* As2 Ga3 In1 Sb2 (#35), (001) plane strained biaxially by +2%, remaining dimensions unchanged: PBE minimum optical phonon frequency ω_min at the Γ point (imaginary modes negative) 52.89 cm⁻¹
* orthorhombic SiSe₂, biaxially strained by -0.75% in the (001) plane: CHGNet 0.3.0+D3(BJ) (machine-learned potential) strain energy E_s 0.228 meV per atom, average in-plane stress (tensile positive) -0.195 GPa
* lutetium aluminum hafnium oxide (LuAlHfO₅) (#38), at p = 4 GPa: optB88-vdW mean atomic volume 13.0 A^3/atom
* MgGeN2 (P3m1), -0.8% uniaxial strain along [0001]: r²SCAN+D3(BJ) mean atomic volume 11.8 A^3/atom